Simulation summary

HSE06-D3(BJ)//r²SCAN+rVV10 run on α-cristobalite SiO2(101) slab with 4.9 single Si–OH groups per square nanometer of surface, reaction O-BCl2* + H2 → O-BHCl* + HCl (co-reactant's ligand exchange; following O-H* + BCl3 → O-BCl2* + HCl; the grafted B is bonded to one O of the surface), 1.63 nm² cell (remark: r2SCAN+rVV10 missed its lab check on barriers) finished: E(TS) − E(adsorbed reactants) = 1.57 eV, transition-state energy relative to the separated reactants = 1.48 eV, reverse activation barrier E_a,r with respect to the adsorbed products = 1.30 eV, overall E_a (max. rise from any state to a later state, incl. desorption) = 1.57 eV